DFT results

Q: What does WC give for an isolated sheet of 2H-TaS2 (3 layers)?
A: The density of states within about 0.2 eV of the Fermi energy is 0.726 states/eV per atom.

Q: What does DFT (PBE) give for a (111)-oriented surface of Ag (space group Fm-3m) (7.0 Å film)?
A: The density of states within about 0.2 eV of the Fermi energy is 0.300 states/eV per atom.